Computed values

formula & case & theory & remark & energy difference between the reversed and initial states at fixed dopant positions [meV per formula unit] & P$_{sp}$ (half the switching charge along c) [μC/cm2] \\
\hline
polar orthorhombic (Pca21) HfO2 with Ca on 3.12% of the cation sites and Nb on 6.25% of the cation sites & stress-free, one quasi-random Hf29Nb2CaO64 cell, uniform polarization reversal with the polar and spacer layers swapping roles & PBEsol & not checked against measurements & -0.6 & 54.7 \\
cation–anion codoped Pca2₁ ZrO$_2$ (Y on 3.12% of cation sites, Cl on 1.56% of anion sites) & stress-free, one quasi-random Zr31YO63Cl cell, uniform polarization reversal with the polar and spacer layers swapping roles & LDA & not checked against measurements & 29.5 & 52.5 \\
Ca,Ta-codoped polar orthorhombic Hf$_{0.5}$Zr$_{0.5}$O$_2$ (Pca2₁) with 3.12% Ca and 6.25% Ta on the cation sites & stress-free, one quasi-random Zr15Hf14Ta2CaO64 cell, uniform polarization reversal with the polar and spacer layers swapping roles & LDA & not checked against measurements & 0.7 & 56.9 \\
Pca2₁ HfO$_2$ with 6.25% Sc on cation sites, compensated by vacancies on 1.56% of O sites & (111) film at +1% biaxial strain, one quasi-random Hf30Sc2O63 cell, uniform polarization reversal with the polar and spacer layers swapping roles & r2SCAN & not checked against measurements & 8.1 & 45.9 \\
Pca2₁ HfO$_2$:N (3.12% anion-site substitution, 1.56% of O sites vacant for charge compensation) & (111) film at +2% biaxial strain, Hf32O61N2 cell, uniform polarization reversal with the polar and spacer layers swapping roles & LDA & not checked against measurements & 28.6 & 49.1 \\
polar orthorhombic (Pca21) HfO2 with Mg on 3.12% of the cation sites and compensating vacancies on 1.56% of the O sites & (001) film at +2% biaxial strain, one quasi-random Hf31MgO63 cell, uniform polarization reversal with the polar and spacer layers swapping roles & r2SCAN+rVV10 & not checked against measurements & 10.8 & 44.1 \\
Pca2₁ Hf$_{0.5}$Zr$_{0.5}$O$_2$ with 6.25% Lu on cation sites, compensated by vacancies on 1.56% of O sites & (001) film at +2% biaxial strain, one quasi-random Hf15Zr15Lu2O63 cell, uniform polarization reversal through the tetragonal structure & r2SCAN & not checked against measurements; the tetragonal structure is no minimum here, so the path may pass by others & 9.8 & 40.1 \\
polar orthorhombic (Pca21) HfO2 with In on 6.25% of the cation sites and compensating vacancies on 1.56% of the O sites & (111) film at +2% biaxial strain, one quasi-random Hf30In2O63 cell, uniform polarization reversal with the polar and spacer layers swapping roles & PBEsol & not checked against measurements & 4.0 & 45.6 \\